{"formula": "LaNiGa3", "sg": "I4mm", "xc": "mBEEF", "enthalpy of formation [eV/atom]": -0.71}
{"formula": "Cs2I4InLi", "sg": "P2/m, No. 10", "xc": "r2SCAN+rVV10", "enthalpy of formation [eV/atom]": -1.48}
{"formula": "Ga2Mg2NP", "sg": "Imma, No. 74", "xc": "GGA-PBEsol", "enthalpy of formation [eV/atom]": -0.31}
{"formula": "O11Sc2Si4", "sg": "P-1, No. 2", "xc": "LDA", "remark": "doubtful: it includes the strain energy of another functional's geometry", "enthalpy of formation [eV/atom]": -3.27}